Computed values

When HfNb2In [No. 123] is calculated with GGA-PBEsol, the atomic volume is 19.0 Å³ per atom.
We ran GGA-PBEsol on Cr4Fe2PtNi3 [No. 99] (remark: doubtful) and found that its net magnetization is 0.49 μB per atom.
We ran GGA-PBEsol on CaMg6Pr [No. 187] (remark: doubtful) and found that its average DOS within approximately ±0.2 eV of the Fermi level is 2.047 states/eV per atom.
When Al5PtPd2 [No. 139] is calculated with HISS, the calculated E_gap is 0.00 eV.
When RaSnH6 [No. 148] is calculated with PET-MAD-S 1.6+D3(BJ) (machine-learned potential), the E_form is -0.02 eV/atom.
We ran GGA-PBEsol on MgZnSSe [No. 6] and found that its calculated E_gap is 1.92 eV.
We ran PET-MAD-S 1.6 (machine-learned potential) on Sc4N2Te3 [Pnma] (-1.5% uniaxial strain along [100]) and found that its atomic volume is 22.5 Å³ per atom.
We ran vdW-DF2 on Ni5GeSi [P4/mmm] (+2% biaxial strain in the (110) plane) and found that its calculated E_gap is 0.00 eV.
We ran GGA-PBEsol on YMnC [No. 131] (remark: not the ground state) and found that its compression modulus is 111 GPa.
We ran GGA-PBEsol on MgZr3N [No. 221] and found that its Poisson's ratio (Voigt–Reuss–Hill average) is 0.271, its polycrystalline longitudinal sound velocity is 6.380 km s⁻¹, its transverse wave speed cT in a polycrystalline solid is 3.579 km s⁻¹ and its Debye temperature (elastic) is 452.4 K.
We ran HSE on Ir2B3 [No. 194] and found that its average DOS within approximately ±0.2 eV of the Fermi level is 0.182 states/eV per atom.
We ran PBEsol+DMFT on MgCoZn4O6 [No. 143] and found that its largest local d moment surviving at long times in the paramagnet is 2.858 Bohr magnetons and its largest unscreened (instantaneous) d-shell local moment is 2.882 Bohr magnetons.